DFT results

formula; symmetry; case; theory; remark; static relative permittivity
YBiO4; P2/c; -; PBEsol; doubtful; 27.0
Mg2Cd2STe3; Cm; -3.6% equibiaxial strain in (001); r2SCAN; -; 8.6
Sr4SnSi2GeO12; P1; -; r2SCAN; -; 9.8
RbBrF6; R-3m; -; r2SCAN; -; 6.6